Calculated properties

Task: estimate the HSE06-D3(BJ)//r2SCAN+rVV10 with a CCSD(T) cluster correction result for the reaction AsH3(g) + Cl* → AsH2* + HCl(g) (exchange with a surface group; the two bonds swap partners) at a surface Si atom on Cl-terminated Si(111) (periodic cell with a 1.15 nm² cross section) (remark: not checked against measurements).
Answer: reactant adsorption energy (negative if bound) -0.18 eV, energy of the separated products relative to the separated reactants 0.26 eV, pre-desorption reaction energy E_rxn (vs. separated reactants) 0.10 eV and energy change on desorption of the product molecule (adsorbed → gas) 0.16 eV

Task: estimate the RPBE//r2SCAN+rVV10 result for the reaction O-Sn(NMe2)3* + OH → O-Sn(NMe2)2(NMeCH2)* + H2O (hydrogen abstraction by a radical; following O-H* + Sn(NMe2)4 → O-Sn(NMe2)3* + HNMe2; the grafted Sn is bonded to one O of the surface) on alpha-cristobalite SiO2 (101) surface, single silanol coverage 4.9 /nm² (1.63 nm² slab cell) (remark: not checked against measurements; the surface has already gained unpaired spins).
Answer: adsorption energy before reaction (negative if bound) -1.46 eV